Simulation summary

Compound & Symmetry & System & Method & Remark & Result \\
\hline
4H-silicon carbide & P6$_3$mc, #186 & $\mathrm{Zn_{Si}}$, 4H polytype, charge 0, spin 1, on the hexagonal site of Si, about Cs symmetry, nucleus: C with 4 Si at 1.89 to 1.90 Å, 2.95 Å from the atom with the most spin & HSE06 hybrid DFT & - & ¹³C hyperfine A-tensor eigenvalue closest to zero 3.38 MHz; intermediate-magnitude principal value of the ¹³C hyperfine tensor 3.44 MHz; ¹³C hyperfine tensor eigenvalue with the largest absolute value 11.8 MHz; core spin-polarisation contribution to the ¹³C Fermi contact term -2.94 MHz \\
gas-phase EI fragmentation MoF$_3$Cl$_2$ + e⁻ → [MoF$_3$Cl]⁺ + Cl + 2e⁻ & - & - & ωB97M-V//ωB97X-D3(BJ) & not checked against measurements & thermochemical onset at 0 K 11.73 eV \\